DFT results

tetragonal Ru2ZnGe [P4/mmm] by DFT (r2SCAN) -> a 2.995 angstrom, lattice parameter c 6.026 angstrom, crystallographic density D_x 10.45 g/cm^3, avg. NN distance r_NN 2.576 angstrom, separation of the closest pair of atoms 2.553 angstrom